Simulation summary

| Formula | Symmetry | Functional | Density of states within about 0.4 eV of the Fermi level [states/eV per atom] |
|---|---|---|---|
| Ni3Ta4 | #65 | r2SCAN | 0.860 |